Calculated properties

| crystal | space group | system | method | remark | result |
|---|---|---|---|---|---|
| Li4WO5 | P-1 | vanadium-on-Li substitution, site 2i at 0.07 0.19 0.7, in the growth that favours it most | r²SCAN with HSE06 band edges | further charges may be stable | formation energy in the +4 charge state with the Fermi level at the valence band maximum -11.11 eV; formation energy in the +3 charge state with the Fermi level at the valence band maximum -8.97 eV; formation energy in the +2 charge state with the Fermi level at the valence band maximum -6.47 eV; formation energy in the +1 charge state with the Fermi level at the valence band maximum -3.08 eV; formation energy in the 0 charge state with the Fermi level at the valence band maximum 1.02 eV; formation energy in the -1 charge state with the Fermi level at the valence band maximum 5.08 eV |
| NaSr3TaO6 | R-3c | (01-12) surface, ending in half a plane of NaSr over O | r²SCAN | - | tensile surface stress τ averaged over in-plane directions 0.4 N/m |
| BaZnTe2O7 | Ama2 | C_O, site 4b at 0.25 0.48 0.97 | r²SCAN with HSE06 band edges | further charges may be stable | emission bandwidth at 300 K for hole capture by a center of charge 0 0.50 eV |
| Y2BiSb | R-3m | (10-14) surface, ending in Y2BiSb over Y2BiSb | r²SCAN+rVV10 | - | work function Φ 4.06 eV |
| BaNiO2 | Cmcm | Ba migration by the vacancy mechanism, charge: 2, path: the easiest that leads in all three directions | r²SCAN+U on a learned potential's paths | - | 3D migration barrier 1.98 eV |
| monoclinic NiCo2Se4 | - | (001) surface plane, terminated by a half-occupied layer of Se, with a half-occupied layer of Ni, a half-occupied layer of Se and Co beneath | r²SCAN | - | Δz of surface Se (positive away from the slab center) -0.08 Å |
| ordered Hf0.5Zr0.5O2 | Cmmm | (110) surface plane, O-terminated, with Zr beneath, from the bulk band edges | r²SCAN | - | ionization potential 7.80 eV |
| TlPt2Se3 | P-3m1 | I_Se, in the growth that favours it most | r²SCAN with HSE06 band edges | further charges may be stable | formation energy with the Fermi level at midgap 1.30 eV |